DFT results

* Ca5SbP2 (Fmmm), carbon substitutional on phosphorus, substitution level 1/8: r²SCAN+SOC density of states within about 0.4 eV of the Fermi level 0.268 states/eV per atom
* ZnTi3O (Cmcm), neutral zinc vacancy, supercell of 30 atoms: AM05 density of states within about 0.4 eV of the Fermi level 0.810 states/eV per atom